SCAN+rVV10 gives the (11-20) surface of Hf2AsP [P63/mmc] (9.2 Å film) (remark: doubtful: it includes the strain energy of another functional's geometry) a surface formation energy of 2.01 J m⁻².
r2SCAN+D3(BJ) predicts that a 2D slab of Sn<sub>5</sub>S<sub>2</sub>Se<sub>8</sub> [C2/m] (thickness of 2 layers) (remark: doubtful) has a conduction-band effective mass of 0.33 m_0.
HSE predicts that Cd substituting for Zn (site 5 of 7) in MgHfZn11 [P-1] (1 in 22) has an electronic density of states near the Fermi level (within about 0.4 eV) of 0.201 states/eV per atom.
r²SCAN predicts that a neutral Pd-on-Ru antisite in RuPt4Pd [P4/mmm] (54-atom cell) has a mean outward relaxation of the nearest neighbours around the defect of 0.035 Å and a maximum atomic displacement in the host lattice of 0.080 Å.
HSE gives In<sub>2</sub>BiSbTe<sub>4</sub> [P2/m] a computed E<sub>gap</sub> (HOMO-LUMO) of 0.000 eV.
GGA-PBEsol gives the (11-20) surface plane of magnesium cadmium telluride MgCd<sub>4</sub>Te<sub>5</sub> [R3m] (9.2 Å thick film) a CBM depth below vacuum of 3.78 eV.
vdW-DF-cx gives hexagonal lithium manganese borate (remark: not the ground state) a computed width of the largest electronic gap close to E<sub>F</sub> of 1.599 eV and a computed E<sub>gap</sub> (HOMO-LUMO) of 1.599 eV.
r2SCAN+SOC gives the (010) surface plane of hafnium zirconium nitride HfZr<sub>2</sub>N [Immm] (4.4 Å thick film) an electron work function of 3.27 eV.